First-principles data

Calculations on N on O's site next to Ta on Hf's site in monoclinic HfO2 (P21/c) (charge -1, spin 1/2, on the O site with 4 Hf at a mean 2.20 Å, about C1 symmetry, nucleus: O with 3 Hf at 2.14 to 2.22 Å and 1 Ta at 2.18 Å, 2.18 Å from the atom with the most spin) with PBEsol on HSE06 geometries yield an isotropic ¹⁷O hyperfine constant A_iso of 1.43 MHz, an A_dip(¹⁷O) (A∥ = A_iso + 2A_dip) of -4.99 MHz, a CQ(¹⁷O) of -1.55 MHz and an integrated spin magnetization in the atom's Voronoi volume of 0.052 electrons.
Calculations on Fe on Ga's site next to Zn on Ga's site in β-Ga2O3 (C2/m) (charge 0, spin 2, on the Ga site with 4 O at a mean 1.84 Å and the Ga site with 6 O at a mean 2.00 Å, about C1 symmetry, nucleus: O with 3 Ga at 1.88 to 2.12 Å and 1 Fe at 1.99 Å, 1.99 Å from the atom with the most spin) with DD-PBE0 on HSE06 geometries yield an isotropic ¹⁷O hyperfine constant A_iso of -8.55 MHz, an A_dip(¹⁷O) (A∥ = A_iso + 2A_dip) of -1.30 MHz, a CQ(¹⁷O) of 2.27 MHz and an integrated spin magnetization in the atom's Voronoi volume of 0.029 electrons.
Calculations on Ge on Zr's site next to a vacancy of O in monoclinic ZrO2 (P21/c) (charge -1, spin 1/2, on the O site with 3 Zr at a mean 2.09 Å, about C1 symmetry, nucleus: O with 1 Ge at 1.88 Å and 2 Zr at 2.05 to 2.16 Å, 1.88 Å from the atom with the most spin) with r2SCAN on HSE06 geometries (remark: in a test radical the isotropic part was over 25% off the all-electron value) yield an isotropic ¹⁷O hyperfine constant A_iso of -21.0 MHz and an A_dip(¹⁷O) (A∥ = A_iso + 2A_dip) of -5.71 MHz.
With HSE06, we obtain for a lanthanum–yttrium defect pair (La_Hf–Y_Hf) in HfZrO4 (#7) (polar orthorhombic phase, Hf and Zr in alternate (001) planes, charge -1, spin 1/2, about C1 symmetry, nucleus: O with 1 O at 2.13 Å, 1 Hf at 2.19 Å, 2 Zr at 2.19 to 2.28 Å and 1 Y at 2.38 Å, 2.13 Å from the atom with the most spin) (remark: this charge is never the stable one) an isotropic ¹⁷O hyperfine constant A_iso of -69.5 MHz, an A_dip(¹⁷O) (A∥ = A_iso + 2A_dip) of -61.9 MHz, a CQ(¹⁷O) of -6.17 MHz, a η_EFG of 0.35, an integrated spin magnetization in the atom's Voronoi volume of 0.379 electrons and a PAW-sphere s spin population of the atom of 0.011 electrons.
Calculations on Ge on C's site next to O on C's site in C (Fd-3m) (charge +1, spin 1/2, about Cs symmetry, nucleus: O with 2 C at 1.47 Å and 1 Ge at 1.77 Å, part of the defect, 2.09 Å from the atom with the most spin) with r2SCAN on HSE06 geometries (remark: in a test radical the isotropic part was over 25% off the all-electron value) yield an isotropic ¹⁷O hyperfine constant A_iso of -210 MHz and an A_dip(¹⁷O) (A∥ = A_iso + 2A_dip) of -11.4 MHz.
Calculations on a hafnium–magnesium defect pair (Hf_Al–Mg_Al) in α-Al2O3 (charge +1, spin 1/2, about C1 symmetry, nucleus: O with 3 Al at 1.86 to 1.95 Å and 1 Mg at 2.10 Å, 2.71 Å from the atom with the most spin) with r2SCAN on HSE06 geometries (remark: in a test radical the isotropic part was over 25% off the all-electron value) yield an isotropic ¹⁷O hyperfine constant A_iso of -4.08 MHz and an A_dip(¹⁷O) (A∥ = A_iso + 2A_dip) of -4.99 MHz.
With r2SCAN on HSE06 geometries, we obtain for Ir on Ti's site in rutile TiO2 (P42/mnm) (charge +3, spin 1, about D2h symmetry, nucleus: O with 3 Ti at 1.94 to 2.00 Å, 4.56 Å from the atom with the most spin, mean of 8 alike) (remark: the ground state is unsure; in a test radical the isotropic part was over 25% off the all-electron value) an isotropic ¹⁷O hyperfine constant A_iso of -0.37 MHz and an A_dip(¹⁷O) (A∥ = A_iso + 2A_dip) of -0.47 MHz.
Calculations on interstitial H next to interstitial O in cubic Y2O3 (Ia-3) (charge 0, spin 1/2, about C1 symmetry, nucleus: O with 4 Y at 2.25 to 2.30 Å, 2.77 Å from the atom with the most spin) with HSE06 (remark: this charge is never the stable one) yield an isotropic ¹⁷O hyperfine constant A_iso of -6.88 MHz, an A_dip(¹⁷O) (A∥ = A_iso + 2A_dip) of -5.62 MHz, a CQ(¹⁷O) of -0.82 MHz, a η_EFG of 0.33, an integrated spin magnetization in the atom's Voronoi volume of 0.031 electrons and a PAW-sphere s spin population of the atom of 0.001 electrons.
Calculations on a fluorine–yttrium defect pair (F_O–Y_Zr) in ZrSiO4 (#141) (charge +1, spin 1/2, about C1 symmetry, nucleus: O with 1 Si at 1.60 Å, 1 Zr at 2.21 Å and 1 Y at 2.33 Å, 2.53 Å from the atom with the most spin) with HSE06 yield an isotropic ¹⁷O hyperfine constant A_iso of -3.75 MHz, an A_dip(¹⁷O) (A∥ = A_iso + 2A_dip) of -9.81 MHz, a CQ(¹⁷O) of -3.37 MHz, a η_EFG of 0.69, an integrated spin magnetization in the atom's Voronoi volume of 0.055 electrons and a PAW-sphere s spin population of the atom of 0.001 electrons.
Calculations on a substitutional mercury impurity at the germanium site in rutile GeO2 (charge 0, spin 1, about D2h symmetry, nucleus: O with 3 Ge at 1.87 to 1.89 Å, 4.37 Å from the atom with the most spin, mean of 2 alike) with DD-PBE0 on HSE06 geometries yield an isotropic ¹⁷O hyperfine constant A_iso of -6.29 MHz, an A_dip(¹⁷O) (A∥ = A_iso + 2A_dip) of -2.54 MHz, a CQ(¹⁷O) of 7.98 MHz and an integrated spin magnetization in the atom's Voronoi volume of 0.027 electrons.
Calculations on a substitutional chromium impurity at the tin site in rutile SnO2 (charge -1, spin 3/2, about D2h symmetry, nucleus: O with 3 Sn at 2.06 Å, 3.81 Å from the atom with the most spin, mean of 4 alike) with DD-PBE0 on HSE06 geometries yield an isotropic ¹⁷O hyperfine constant A_iso of -1.03 MHz, an A_dip(¹⁷O) (A∥ = A_iso + 2A_dip) of -0.21 MHz, a CQ(¹⁷O) of 6.48 MHz and an integrated spin magnetization in the atom's Voronoi volume of 0.002 electrons.
Calculations on a substitutional cobalt impurity at the magnesium site in MgO (#225) (charge -1, spin 1, about Oh symmetry, nucleus: O with 5 Mg at 2.01 to 2.08 Å and 1 Co at 2.21 Å, 2.21 Å from the atom with the most spin, mean of 6 alike) with r2SCAN on HSE06 geometries (remark: in a test radical the isotropic part was over 25% off the all-electron value) yield an isotropic ¹⁷O hyperfine constant A_iso of -16.7 MHz and an A_dip(¹⁷O) (A∥ = A_iso + 2A_dip) of -2.71 MHz.